Calculated properties

Compound	Symmetry	measured	Functional	Result
CoGaSb2	#1	-	r²SCAN+rVV10	ρ 7.42 g/cm³; signed distance to the hull of all other phases (positive above) 104 meV atom⁻¹; cohesive energy 3.48 eV atom⁻¹; DOS at the Fermi level 0.18 per eV per atom
BiSnF5	#4	-	r²SCAN+rVV10	ρ 6.10 g/cm³; signed distance to the hull of all other phases (positive above) 70 meV atom⁻¹; cohesive energy 4.00 eV atom⁻¹
BaB5O4	#31	-	GGA-PBEsol	ρ 4.38 g/cm³; signed distance to the hull of all other phases (positive above) 44 meV atom⁻¹
BaCaPd2O5	#125	-	r²SCAN	ρ 6.41 g/cm³; signed distance to the hull of all other phases (positive above) 125 meV atom⁻¹; cohesive energy 4.62 eV atom⁻¹; DOS at the Fermi level 0.06 per eV per atom
SrCuMn2O5	#60	-	r²SCAN+U	ρ 5.54 g/cm³; signed distance to the hull of all other phases (positive above) 54 meV atom⁻¹
Cu5O4F	#11	-	r²SCAN+rVV10	ρ 5.46 g/cm³; signed distance to the hull of all other phases (positive above) 52 meV atom⁻¹; cohesive energy 4.16 eV atom⁻¹; DOS at the Fermi level 0.09 per eV per atom
SnSe	P213	SnSe (Pnma): density = 6.179 g/cm³ (273 K)	vdW-DF3-opt2	ρ 5.70 g/cm³; signed distance to the hull of all other phases (positive above) 92 meV atom⁻¹
Lu2SnO4	C2/c	-	r²SCAN+rVV10	ρ 8.32 g/cm³; signed distance to the hull of all other phases (positive above) 147 meV atom⁻¹; cohesive energy 6.51 eV atom⁻¹
AlMo4N5	#82	-	r²SCAN	ρ 8.13 g/cm³; signed distance to the hull of all other phases (positive above) 176 meV atom⁻¹; cohesive energy 5.59 eV atom⁻¹
ZnInGeN3	#9	-	r²SCAN	ρ 6.46 g/cm³; signed distance to the hull of all other phases (positive above) 46 meV atom⁻¹; cohesive energy 3.90 eV atom⁻¹
Co2GaF7	P21212	-	r²SCAN+U	ρ 4.68 g/cm³; signed distance to the hull of all other phases (positive above) 16 meV atom⁻¹
KNiCoSe2	#119	-	GGA-PBEsol	ρ 5.39 g/cm³; signed distance to the hull of all other phases (positive above) 25 meV atom⁻¹; DOS at the Fermi level 0.53 per eV per atom
CsVS2	#98	-	r²SCAN+rVV10	ρ 3.20 g/cm³; signed distance to the hull of all other phases (positive above) 330 meV atom⁻¹; cohesive energy 4.04 eV atom⁻¹
V2OCl4	#3	-	r²SCAN+U+rVV10	ρ 2.96 g/cm³; signed distance to the hull of all other phases (positive above) 74 meV atom⁻¹
Sr2YAlO5	#60	-	r²SCAN	ρ 4.48 g/cm³; signed distance to the hull of all other phases (positive above) 17 meV atom⁻¹; cohesive energy 6.20 eV atom⁻¹
CrTaO4	#109	-	r²SCAN+U	ρ 7.54 g/cm³